When Y2Cu2In in Immm (on the lattice of Y2Ir2In) is calculated with r²SCAN, the room-temperature resistivity is 37.0 uOhm cm.

When PbSnGe₂Te₆ in P312 (biaxial ε_∥ = +0.5%, (0001) plane) is calculated with LDA (remark: without LO-TO splitting), the highest Γ-point phonon frequency is 270 cm^-1.

When V4CN in P-3m1 is calculated with GGA-PBEsol, the stiffness matrix element C33 is 471.4 GPa, the stiffness matrix element C44 is 95.52 GPa, the direction-averaged Drude plasma frequency is 4.111 eV, the ħω_p,ab is 4.029 eV, the free-carrier plasma energy in the c direction is 4.270 eV and the ρ_0λ averaged over transport directions is 10.67 10⁻¹⁶ Ω m².

We ran r²SCAN on Ba₄SbICl₄ in Cm (uniaxial strain ε = +1.5% along [010]) and found that its ε_s is 9.5.

When ScCo3Al2 in P4/mmm is calculated with r²SCAN, the lowest zone-center optical phonon frequency (negative if imaginary) is 152.5 cm^-1.

When SnAgPdZr in F4̄3m is calculated with AM05, the density of electronic states g(E) within roughly 0.2 eV on either side of the Fermi level is 0.377 states/eV per atom and the Fermi velocity averaged over the Fermi surface is 6.169 10⁵ m/s.

We ran r²SCAN on Li2AcAlTeSe2S in P1 (remark: doubtful) and found that its electron effective mass is 0.72 m₀.

When KIF₂ in P6₃/mmc (biaxial ε_∥ = +3%, (101̄0) plane) is calculated with WC (remark: without LO-TO splitting), the highest Γ-point phonon frequency is 459 cm^-1.

We ran HSE on Nb₂CuS₆ in P1̄ and found that its formation energy per atom is -0.60 eV per atom.

We ran rMS-RPBEl on PtNbTa₂ in Fm3̄m and found that its cell volume per atom is 16.9 A^3/atom.

We ran MACE-MPA-0 (machine-learned potential) on ordered K₀.₅Na₀.₅SbO₂ in C2 and found that its θ_D from elastic constants is 186.5 K.

We ran MACE-MPA-0+D3(BJ) (machine-learned potential) on TaBiO₄ in Pnc2 and found that its formation energy per atom is -2.42 eV per atom.